Calculations on P-3m1 CaI2(0001) on C2/m Ga4GeO8(20-1) with r²SCAN+rVV10 with HSE06 band edges yield a valence offset (film less substrate) of 2.92 eV and a conduction offset (film less substrate) of 2.95 eV.
Calculations on the SiSe2(100) (Ibam)/AgInO2(11-20) (R-3m) heterointerface with r²SCAN+rVV10 with HSE06 band edges yield a valence offset (film less substrate) of -0.588 eV and a conduction offset (film less substrate) of 0.451 eV.